Computed values

compound  symmetry  case  theory  remark  formation enthalpy [eV]
Al3BN4  Cmc21  neutral B vacancy, 32-atom cell, from the pure elements  r2SCAN+D3(BJ)  doubtful: it includes the strain energy of another functional's geometry  7.60
4H-ZnS  -  neutral missing sulfur atom (site 1 of 2), in the zinc-rich limit, using a cell of 32 atoms  revPBE  doubtful: it includes the strain energy of another functional's geometry  1.71
rhombohedral Mg2AuCu3  R-3m  neutral magnesium-on-gold antisite defect, -0.75% biaxial strain in the (0001) plane (cubic {111}), 24-atom supercell, referenced to the pure elements  WC  doubtful: it includes the strain energy of another functional's geometry  0.96
trigonal SnPtSe4  P-3m1  neutral tin-on-selenium antisite defect (next to 3 Pt), 24-atom supercell, referenced to the pure elements  rev-vdW-DF2  doubtful: it includes the strain energy of another functional's geometry  0.69
rhombohedral NaLiTaNbO6  R3  neutral missing tantalum atom, 40-atom supercell, referenced to the pure elements  DFT (PBEsol)  -  17.28
monoclinic Pt8Ge3Si5  Pm  neutral germanium-on-silicon antisite defect (site 2 of 4), 32-atom supercell, referenced to the pure elements  PET-OMat-S (machine-learned potential)  -  0.37
trigonal InGaN2  P3m1  neutral hydrogen interstitial, biaxially strained by -1% in the (0001) plane (ordered-cell indices), supercell of 36 atoms, chemical potentials of the pure elements  PBE+D3  doubtful: it includes the strain energy of another functional's geometry  1.07
monoclinic Al3InPAs3  Pm  neutral phosphorus interstitial, 32-atom supercell, referenced to the pure elements  DFT (PBEsol)  -  2.24
fcc Pd  -  neutral palladium interstitial, 27-atom supercell, referenced to the pure elements  GFN1-xTB (tight binding)  -  3.56
trigonal La3YO6  P3m1  neutral missing oxygen atom (site 4 of 6), 30-atom supercell, referenced to the pure elements  SevenNet-0 (machine-learned potential)  -  6.29
tetragonal Cs3NbO8  I-42m  neutral missing cesium atom (12-fold site), 48-atom supercell, referenced to the pure elements  DFT-LDA  doubtful: it includes the strain energy of another functional's geometry  4.30
hexagonal HfWN2  P-6m2  neutral nitrogen interstitial, 36-atom supercell, referenced to the pure elements  DFT (PBE)  -  3.07